With r2SCAN+rVV10, we obtain for tetragonal (P42/nmc) ZrO2:Mg with Mg at a cation-site fraction of 3.12% and compensating V_O at an O-site fraction of 1.56% (εxx = εyy = 0% referred to the polar phase's (001) plane, this phase's own lowest-energy orientation, one SQS realization, Zr31MgO63) a mean Bader charge of Mg of 1.77 e, a mean Bader charge of Zr of 2.69 e and a mean Bader charge of O of -1.35 e.
With HSE06, we obtain for O-site N in amorphous In-Zn mixed oxide ([In]:[Zn] = 5:1) (O site, originally CN = 3 with r(O–In) = 2.06, 2.13, 2.24 Å) (remark: a learned potential made the glass; not checked against measurements, and a related check on crystals missed; the RPA puts such levels lower in energy; one site in one model; includes a lasting rearrangement of the glass) a transition level below conduction band (+1/-1) of -0.18 eV.
With a collision-limit estimate on CCSD(T)//PBE0-D3(BJ) with Lindemann falloff, we obtain for the gas-phase reaction Al(CH3CH(CH2)CH3)2(acac) → Al(CH3CH(CH2)CH3)2 + acac (acac: acetylacetonate) (remark: not checked against measurements) a log10 of an upper bound on the rate constant in s⁻¹ (300 °C, in 100 Pa of N2) of -30.4.
With r2SCAN+rVV10, we obtain for the reaction Si-N + NH3 → Si-NH2 + H-N of one molecule with one Si-N bond in hydrogenated amorphous silicon carbonitride (SiCN:H) with 21% H (modelled as Si46N32C26H28) (at one 1.86 Å bond picked as typical, with the attacked Si bonded to 2 N and 2 C, and the leaving N to 3 Si at angles of 117° and 128° to the bond, in the product) (remark: the glass is a bond-switching model; other bonds change too) a distance from the attacked Si to the leaving N of 3.22 Å, a distance from the attacked Si to the molecule's N of 1.88 Å, a distance from the molecule's N to the transferred H of 2.45 Å and a distance from the leaving N to the transferred H of 1.02 Å.
Calculations on AlPt2 (Pnma) with rev-vdW-DF2 yield a shortest Al-Al distance of 3.346 Å, a shortest Al-Pt distance of 2.554 Å and a shortest Pt-Pt distance of 2.798 Å.
With RPBE//rev-vdW-DF2, we obtain for Rh adatoms on the Si-terminated (011) surface of MnP-type RhSi (axes b < a < c) (A = 1.58 nm²) (remark: not checked against measurements; the surface itself rearranges) a mean formation energy per adsorbate (12.6 per nm², against Rh(s)) of 0.19 eV, a mean formation energy per adsorbate (17.7 per nm², against Rh(s)) of 0.22 eV and a mean formation energy per adsorbate (20.2 per nm², against Rh(s)) of 0.24 eV.
With ωB97M-V/SMD//B3LYP-D4, we obtain for the transition state in the aqueous cleavage of the Nb-O bond of NbO(OH)2-ONbO(OH)2 (a cluster model of Nb2O5) by acid hydrolysis with H3O⁺ (3 further explicit waters, etchant at 1 mol/L, hydrolysis; at this point: Nb-O breaks) a Nb-O Wiberg bond order (bond to the leaving group) of 0.04, an intrinsic atomic orbital charge on the central Nb of 1.88 e and an intrinsic atomic orbital charge on the leaving O of -0.78 e.
With r2SCAN+rVV10, we obtain for tetragonal (P42/nmc) Hf0.5Zr0.5O2 with Ge on 6.25% of the cation sites (clamped to the polar phase's (111) plane at +2% biaxial strain, in its own lowest orientation, one quasi-random Hf15Zr15Ge2O64 cell) (remark: the tetragonal cell is distorted, and is tetragonal only on average) an effective coordination number of Ge of 4.0, a mean bond length of Ge of 1.793 Å, an effective coordination number of Hf of 6.2, a mean bond length of Hf of 2.117 Å, an effective coordination number of Zr of 6.6 and a mean bond length of Zr of 2.147 Å.